Q: What does vdW-DF2 give for W(110) with adsorbed SiH₄ and no other surface species or termination layer (coverage 0.88 per nm², intact) (remark: the same calculation in r2SCAN+rVV10 missed its lab check; partly dissociated, with a bond stretched by over 18%; at best metastable, as a reacted form is lower in r2SCAN+rVV10)?
A: The adsorption energy (negative if bound) is -1.44 eV.

Q: What does HSE06-D3(BJ)//r2SCAN+rVV10 give for the etch step *Si + *NH2 + HCl(g) → *Si-Cl + NH3(g) (HCl turning NH2 into NH3; once the site has reacted with 2 HCl) on β-Si₃N₄(0001) surface without terminating groups (1.50 nm² cell) (remark: the surface is metastable, as it has a lower form)?
A: The lowest unoccupied energy level of the slab relative to vacuum after the reaction step and removal of any gaseous product is -3.82 eV.

Q: What does r2SCAN-D4//ωB97X-D3(BJ) give for the gas-phase dissociative electron attachment e⁻ + SnH(vinyl) → Sn(vinyl) + H⁻ (remark: not checked against measurements)?
A: The thermodynamic threshold energy at 0 K is 1.87 eV.

Task: estimate the transition-state theory on r2SCAN+rVV10 result for MoF6 adsorbed on TiN(111) with a full monolayer of O at the next-layer N lattice sites and 1/3 ML H bonded to O (0.93 nm² cell) (remark: not checked against measurements; includes a rearrangement of the surface).
Answer: Arrhenius activation energy of molecular desorption at 250 °C 2.03 eV, log10 of the pre-exponential factor for molecular desorption in s⁻¹ at 250 °C 16.4, decadic logarithm of the molecular desorption rate constant in s⁻¹ at 150 °C -7.8, decadic logarithm of the molecular desorption rate constant in s⁻¹ at 250 °C -3.1, decadic logarithm of the molecular desorption rate constant in s⁻¹ at 350 °C 0.0 and decadic logarithm of the molecular desorption rate constant in s⁻¹ at 450 °C 2.2